## Li3La (No. 221)
PET-OMat-S (machine-learned potential) results
energy relative to the Fm-3m structure: 76.97 meV/atom

## WMoN2 (P-3m1), +1.5% shear strain between [0001] and [1-100]
MACE-MPA-0 (machine-learned potential) results
energy relative to the unstrained cell: 1.489 meV/atom
shear stress: 3.195 GPa